DFT results

Calculations on a neutral Ti-on-Co antisite (site 2 of 4) in TiWCo8Al2 (P3m1) (36-atom cell) with r2SCAN yield a density of states within about 0.4 eV of the Fermi energy of 0.930 states/eV per atom, a near-EF spin polarization of -32.44 %, a total spin moment per cell of 36.19 μB and a max. atomic spin moment ms of 1.829 μB.
With PBEsol, we obtain for Pb substituting for Ti in ScHf2Zr4Ti (P4/mmm) (1 in 4) a density of states within about 0.4 eV of the Fermi energy of 1.393 states/eV per atom.
Calculations on rhombohedral Ni3Pt(11-20) surface (R-3m) (5.2 Å slab) with BEEF-vdW yield a WF of 4.96 eV.
Calculations on FePt4 (I4/m) with SevenNet-l3i5 (machine-learned potential) (remark: without LO-TO splitting) yield a highest optical phonon frequency at Γ of 170 cm⁻¹.